| crystal | space group | case | functional | remark | Q (V_Pd mechanism, equilibrium, Pd-rich, from the most stable site) [eV] | equilibrium activation energy Q for diffusion via Pd vacancies in the Si-rich limit, measured from its lowest-energy site [eV] |
|---|---|---|---|---|---|---|
| Pd<sub>2</sub>Si | P-62m | Ge impurity, chemical potentials bounded by the elemental phases or spontaneous vacancy formation, competing compounds not considered | DFT (r2SCAN) | this method missed its lab check; this route is in doubt | 5.85 | 1.71 |